According to HSE06 on r2SCAN geometries, a Ga atom (bonded to 4 O; 3.31 Å from the defect) at an O vacancy (charge +2; the missing O was bonded to 3 Zn; nearest metals Zn at 2.1 Å, Zn at 2.7 Å, Zn at 2.7 Å, Ga at 3.2 Å and Zn at 3.3 Å) in Ga-Zn-O in the amorphous phase (Ga:Zn at. ratio 1:2) (remark: such values missed their lab check; a learned potential made the glass; includes a lasting rearrangement of the glass) has a ⁷¹Ga quadrupole coupling C_Q (eQV_zz/h) of 20.6 MHz. At the r²SCAN level, a Zn atom (bonded to 4 O at 1.94 to 2.05 Å) in amorphous In-Zn oxide (In:Zn = 1:3) (defect-free, quenched sample 7) (remark: such values missed their lab check; a learned potential made the glass; the sign means little, as η is near 1) shows a C_Q (e²qQ/h) of ⁶⁷Zn of -15.6 MHz and an asymmetry parameter η of the electric field gradient tensor of 0.98. According to r2SCAN+rVV10, the reaction N-Ti(NH2)2(NMe2)* + NH3 → N-Ti(NH2)3* + HNMe2 (co-reactant's ligand exchange; following N-H* + Ti(NMe2)4 → N-Ti(NMe2)3* + HNMe2 and then N-Ti(NMe2)3* + NH3 → N-Ti(NH2)(NMe2)2* + HNMe2 and then N-Ti(NH2)(NMe2)2* + NH3 → N-Ti(NH2)2(NMe2)* + HNMe2; the grafted Ti is bonded to one NH of the surface) on β-Si3N4(0001) (NH2: 6.0/nm², NH: 6.0/nm²) (lateral cell size 1.50 nm²) (remark: charges from the smooth valence density) has a Bader partial charge q of the Ti reaction center in the transition state of 2.16 e and a Bader partial charge q of the H reaction center in the transition state of 0.50 e. At the r2SCAN-D4//ωB97X-D3(BJ) level, the reactant complex of the gas-phase ligand exchange CuI + TiCl4 → CuCl + TiCl3I (singlet) (remark: not checked against measurements) shows a ΔH_298 with respect to the isolated reactants of -111.7 kJ mol⁻¹. At the HSE level, Re on Mg's site in MgO (Fm-3m) (charge -1) shows a distance between Re and its 6 nearest O neighbours of 2.24 Å and a k_stretch(Re–O) for the 6 nearest O atoms of 8.9 eV/Å². According to ωB97M-V/C-PCM//B3LYP-D4, HF-induced Si–C bond scission in Si(OH)3–CH3 (low-k OSG cluster model) in water (associative path, 1 extra explicit water, 1 M etchant) (remark: this method missed its lab check) has a free energy of the pre-reaction complex with respect to the isolated reactants at 25 °C of 19.2 kJ mol⁻¹, a ΔG of TS1 for Si-F bond formation at 25 °C with respect to the separate reactants of 198.8 kJ mol⁻¹, a ΔG(separated reactants → intermediate adduct) at 25 °C of 179.6 kJ mol⁻¹, a G(TS2) − ΣG(isolated reactants) for Si–C bond breaking with H transfer at 25 °C of 177.2 kJ mol⁻¹ and a G(product complex) − G(separated reactants) at 25 °C of -92.1 kJ mol⁻¹. At the transition-state theory with Eckart tunneling on r2SCAN-D4//ωB97X-D3(BJ) level, the oxidative addition IrCl3(g) + CH3OH(g) → IrH(CH3O)Cl3(g) (remark: the same calculation in ωB97M-V missed its lab check on rates; may be far slower at low pressure; the pair may be trapped as a complex; strong spin-orbit coupling is left out) shows a log10 of the bimolecular rate constant in cm³/(molecule·s) at 100 °C (high-pressure limit) of -15.9, a log10 of the bimolecular rate constant in cm³/(molecule·s) at 200 °C (high-pressure limit) of -15.6, a log10 of the bimolecular rate constant in cm³/(molecule·s) at 300 °C (high-pressure limit) of -15.3 and a log10 of the bimolecular rate constant in cm³/(molecule·s) at 400 °C (high-pressure limit) of -15.1. According to r²SCAN, Li migration by the vacancy mechanism in NbSi2 (P6222) (on Si's site, paired with a vacancy of Si) has a net Bader charge of the Li atom in the transition state of 0.82 e, a magnetic moment of Li at the transition state of 0 μ_B, a transition-state relaxation volume of 3.5 Å^3, a shortest Li-Si interatomic distance at the saddle point of 2.42 Å and a shortest Li-Nb interatomic distance at the saddle point of 2.61 Å. At the binary-encounter-Bethe (BEB) theory on G0W0 levels//ωB97X-D3(BJ) level, gaseous AlMe(iPr) (name: isopropyl(methyl)aluminium) (remark: not checked against measurements) shows a total electron ionization cross section at 50 eV of 15.9 Å², a total electron ionization cross section at 70 eV of 16.3 Å², a total electron ionization cross section at 100 eV of 15.4 Å², a total electron ionization cross section at 200 eV of 11.7 Å², a total electron ionization cross section at 500 eV of 6.67 Å² and a total electron ionization cross section at 1000 eV of 3.99 Å². According to RPBE//r2SCAN+rVV10, the reaction HF(g) → HF(surface, split or whole) on GaN(0001) with every outermost Ga singly capped (OH:H2O = 3:1), after adsorptive uptake of 7.6 HF nm⁻² (A = 1.05 nm² per surface cell) (remark: not checked against measurements; a rebuilt layer, which a real surface needn't reach; the polar slab has an unscreened field; the starting surface has a lower form) has a cumulative average reaction energy up to this coverage, starting from zero of -0.92 eV and a mean energy of reaction for raising the coverage from 5.7 per nm² to this value of -0.84 eV. According to RPBE on rescaled rev-vdW-DF2 geometries, B in place of one Ni atom in the top plane of the ferromagnetic Ni(111) surface (remark: the same calculation in rev-vdW-DF2 missed its lab check on pure metals) has a reaction energy for substituting B for Ni, consuming BH3(g) and releasing 3/2 H2(g) and ferromagnetic Ni(s) of -0.46 eV and an energy change on moving the impurity to this site from an equivalent site 4.0 Å below the surface of -0.45 eV. At the PBEsol ΔSCF on r2SCAN+rVV10 geometries level, a W atom (in CH3Cl3W; bonded to C and 3 Cl, and to O of the surface) of the adsorbed product of the step O-WCl4* + AlMe3 → O-WMeCl3* + AlMe2Cl (earlier: WCl5 binds at O-H and loses Cl as HCl) on SiO2(101) (α-cristobalite, single SiOH: 4.9 nm⁻²) (0.61 nm⁻² coverage) (remark: not checked against measurements; the product may have lower forms; about the mean of a spin-split line; less sure for a transition metal in a compound) shows a W 4f7/2 binding energy shift relative to W bonded to 6 F in gas-phase WF6 of -5.11 eV. According to r2SCAN molecular dynamics, the recoil ejection of HfCl from the surface of rearranged form of bare monoclinic HfO2(001), then modified (added HCl: 0.9 per nm²) (kick along the outward normal to the group HfCl as a whole with ligands that it shared with its neighbours, which has 5 Hf-O and 1 Cl-Hf bonds to the surface and whose Hf lies 1.97 Å below the highest atom, 1.06 nm² cell at 0 K, one trajectory after a recoil of 18.75 eV, the departing fragment being the kicked atoms with any ligands that hung on them, less any that have broken away) has a height gained by the departing fragment at t = 112.3 fs of 3.52 Å, a height gained by the departing fragment at t = 137.8 fs of 4.01 Å, a height gained by the departing fragment at t = 166.3 fs of 4.50 Å, a height gained by the departing fragment at t = 200.8 fs of 5.02 Å and a height gained by the departing fragment at t = 239.8 fs of 5.50 Å. At the RPBE on r2SCAN geometries level, V migration by the vacancy mechanism in Nb4N3 (I4/mmm) (on Nb's site, paired with a vacancy of Nb) shows a magnetic moment of V at the transition state of 0.34 μ_B. At the PBEsol ΔSCF on r2SCAN+rVV10 geometries level, a C atom (in C10H10La; bonded to H, 2 C and La; one of 10 alike) of reacted LaCp3 (split into C10H10La (on Cu) and C5H5 (on Cu)) on bare Cu(111) (coverage 1.14 per nm²) (remark: its lab check passed, but had no case like this; other products may be lower; a charge-transfer final state, so the main line may lie higher) shows a C 1s binding energy (referenced to the Fermi level, calibrated to one measured line) of 284.64 eV. According to r2SCAN+rVV10, an Ar interstitial in α-MoO3 has a net atomic charge of Ar from Bader analysis, defect charge state +2 of 0.04 e and a net atomic charge of Ar from Bader analysis, defect charge state 0 of 0.03 e. At the ωB97M-V/SMD//B3LYP-D4 level, the aqueous cleavage of the Hf-N bond of Hf(OH)3-NHHf(OH)3 (a cluster model of the oxidised surface of a nitride of Hf) by H3PO4 (3 further explicit waters, etchant at 1 mol/L, a path on which the metal first binds the new group) (remark: this method missed its lab check; another path, with a much lower barrier, may be taken instead; rough, as its top isn't a saddle; the metal has fewer neighbors than in many solids, so may react far more easily than its film; the metal may hold too few waters; ωB97M-V's barriers on metals are below measured ones; forms with a further bridge, which can be much lower, were left out) shows a log10 k (Eyring, per bond, k in s⁻¹, 25 °C, 1 M etchant) of 2.0. At the harmonic transition-state theory on r2SCAN+rVV10//rev-vdW-DF2 level, the transfer of one hydrogen atom from NH3* to the surface, leaving NH2*, on Rh(111) initially covered with 1.9 EtCp groups/nm² (lateral cell area: 1.57 nm²) (remark: the same calculation in rev-vdW-DF2 missed its lab check on clean surfaces' barriers; the slab's lower magnetic state isn't used) shows a log10 of the forward rate constant in s⁻¹ at 200 °C of 3.0, a log10 of the forward rate constant in s⁻¹ at 300 °C of 4.8, a log10 of the forward rate constant in s⁻¹ at 400 °C of 6.0, a log10 k_b (s⁻¹ per site, unit coverages) at 300 °C of 3.6 and a log10(reaction probability per collision from the gas) at 300 °C, site blocking by the layer ignored of -4.5. According to RPBE on rescaled r2SCAN geometries, (110) cleavage of VAl3 (#139) (D0₂₂, cut across a 1.32 Å interlayer gap, one half ending in Al, the other in V and Al) (remark: not checked against measurements) has an ideal work of separation to form two surfaces relaxed with (1×1) periodicity of 3.42 J/m^2, an unrelaxed cleavage energy (total for both faces) of 3.60 J/m^2 and a peak cohesive stress in unrelaxed cleavage, approximated by the stress at r2SCAN's peak-stress opening of 25.4 GPa. According to HSE06-D3(BJ)//r2SCAN+rVV10, the ligand transfer O* + BF3 → O-BF2* + F*, which hands F to a top Y atom (originally bonded to 5 O) on pristine bixbyite Y2O3(111) surface (A = 1.94 nm² per surface cell) (remark: not checked against measurements; the ligand ends on another atom) has an activation energy from the adsorbed state of 0.54 eV, a ΔE_TS (relative to the separated reactants) of -2.38 eV and a reverse barrier of 0.45 eV. According to BEEF-vdW on rev-vdW-DF2 geometries, an ordered monolayer of the alkyne C14H26 (Si-H* + R-C≡CH → Si-CH=CHR*, R = dodecyl) on H–Si(110) (one H on each surface Si) (remark: this kind of calculation missed its lab check) has a surface density that minimises the energy per molecule, of the two values 3.19 and 4.79 of 3.19 molecules/nm². At the r2SCAN on HSE06 geometries level, the Ga-vacancy pair (Ga_Al–V_O) in theta-Al2O3 (charge -1, spin 1/2, on the Al site with 4 O at a mean 1.77 Å and the O site with 3 Al at a mean 1.79 Å, about C1 symmetry, nucleus: Al with 3 O at 1.81 to 1.88 Å and 1 Ga at 2.42 Å, 2.99 Å from the atom with the most spin) (remark: the isotropic part lacks core polarization) shows a ²⁷Al isotropic hyperfine coupling constant of 21.1 MHz and a ²⁷Al anisotropic hyperfine constant b (A∥ = a + 2b) of 17.1 MHz. According to r2SCAN+rVV10//rev-vdW-DF2, ScI3 adsorbed on Al/Sc-terminated Al3Sc(111) precovered with 8.6 CH3 per nm² (1.16 nm² cell) (remark: the same calculation in rev-vdW-DF2 missed its lab check on clean surfaces) has an adsorption energy (negative values indicate binding) of -1.55 eV. According to rev-vdW-DF2, the band of the S-H stretch of hydrogen-bonded SH2 bonded to Zn (the lower in wavenumber of 2 such; one mode per cell) at the reacting site before the step S-H* + HfCl4 → S-HfCl3* + HCl on one-third dissociated H2S monolayer on zinc-blende ZnS(110) (one molecule per surface Zn, fragments SH and H) (A_cell = 1.2 nm²) has an average interatomic distance in the bonds that stretch of 1.404 Å. According to HSE06 on r2SCAN geometries, an O atom (bonded to 1 In and 2 Ga; 3.46 Å from the defect) at interstitial H (charge -1; as H on metal; nearest metals Ga at 1.5 Å, Ga at 2.8 Å, Ga at 3.0 Å, Ga at 3.3 Å and In at 3.4 Å) in In-Ga-O in the amorphous phase (In:Ga at. ratio 1:2) (remark: such values missed their lab check; a learned potential made the glass; usually not the lowest form at this charge) has a C_Q(¹⁷O) of 4.95 MHz. At the ωB97M-V/C-PCM//B3LYP-D4 level, F⁻-induced Hf–O bond scission in the HfO2 model cluster Hf(OH)F2-OHf(OH)3 in water (microsolvated by 3 extra waters, 1 mol/L etchant, metal binds the entering ligand first) (remark: this method missed its lab check; the metal has fewer neighbors than in many solids, so may react far more easily than its film; the metal may hold too few waters; ωB97M-V's barriers on metals are below measured ones; forms with a further bridge, which can be much lower, were left out) shows a largest free energy barrier at 25 °C measured from the reactants or any preceding minimum of 86.9 kJ mol⁻¹ and a log10 k (Eyring, per bond, k in s⁻¹, 25 °C, 1 M etchant) of -2.4. At the HSE level, an O vacancy with added NH near the interface of amorphous Al2O3 on β-Ga2O3(-201) (1.1 Å into the amorphous Al2O3 from interface 1) (remark: one site in one model; the passivant doesn't stay bonded at the defect) shows a net magnetic moment (spin only) in charge state +4 of 0.00 μ_B. According to r2SCAN ΔSCF on HSE06 geometries, an N atom (bonded to 3 Ga at 1.87 to 2.00 Å and 1 Al at 1.94 Å; 3.2 Å from the defect's centre; 1.0 Å into the Al0.25Ga0.75N from the interface at the Ga face (0001) of GaN) at an N vacancy (charge +3; 1.6 Å into the GaN from the interface at the Ga face (0001) of GaN) in a stack of pseudomorphic Al0.25Ga0.75N/GaN(0001) (remark: atoms' shifts narrowly missed their lab check; one small model of the interface; the alloy is an ordered stand-in) has a N 1s core-level shift relative to the same atom in the defect-free structure of 1.32 eV. According to ωB97X-D3(BJ), the protonolysis reaction W(CH3)4(NH2)2(g) + NH3(g) → W(CH3)3(NH2)3(g) + CH4(g) has an entropy of activation at 298 K and 1 bar (singlet pathway, from separated reactants) of -170.5 J/(mol K) and a zero-point energy correction to the activation enthalpy from separated reactants (singlet pathway) of 3.1 kJ mol⁻¹. At the r²SCAN level, an O atom (neighbours Ga at 1.94 Å (which has 5 O), Zn at 1.97 Å (4 O), In at 2.20 Å (5 O), In at 2.33 Å (4 O); 2.62 Å from the defect) at an O vacancy with one H 2.5 Å away (charge 0; as H on metal; the missing O was bonded to 2 In and 2 Zn; the metals nearest to the vacant site are In at 2.3 Å, Zn at 2.4 Å, Zn at 2.4 Å, In at 2.8 Å and Zn at 2.9 Å) in amorphous InGaZnO4 (remark: a learned potential made the glass; it may ionize in a larger cell; this form is never the stable one in HSE06) shows a s-like net spin within the atom's PAW radius of 0.010 electrons and a spin-up minus spin-down p occupancy of the atom's PAW sphere of 0.037 electrons. At the transition-state theory with Eckart tunneling on PW6B95-D3(BJ)//ωB97X-D3(BJ) level, SnCl4 + Si2Cl6 → Sn(SiCl3)Cl3 + SiCl4 (silylation, gas phase) (remark: not checked against measurements) shows a log10 of the bimolecular rate constant in cm³/(molecule·s) at 100 °C (high-pressure limit) of -48.5, a log10 of the bimolecular rate constant in cm³/(molecule·s) at 200 °C (high-pressure limit) of -41.5, a log10 of the bimolecular rate constant in cm³/(molecule·s) at 300 °C (high-pressure limit) of -36.9 and a log10 of the bimolecular rate constant in cm³/(molecule·s) at 400 °C (high-pressure limit) of -33.6. At the harmonic transition-state theory on RPBE//rev-vdW-DF2 level, the elementary step Si3H8* → SiH3SiHSiH3* + H* on RuSi(110) (CsCl structure, Ru/Si termination) precovered with 7.2 Cl nm⁻² (lateral cell area: 0.97 nm²) (remark: the barrier may be too high, as the path starts above the reactants' lowest state; the surface itself rearranges; any barrier to entering the layer is left out) shows a log10(reaction probability per collision from the gas) at 300 °C, site blocking by the layer ignored of -13.4.